Computed values

compound  theory  R(Ta-Ge), central atom-ligand [Å]  shortest Ta–Cl bond distance between the central atom and a ligand [Å]  longest Ta–Cl distance from central atom to ligand [Å]  IAO partial charge of the central Ta atom [e]  q(Ta) of the central atom from Bader analysis [e]
gaseous Ta(GeH3)Cl4  PBE0-D3(BJ)  2.676  2.263  2.293  1.16  2.22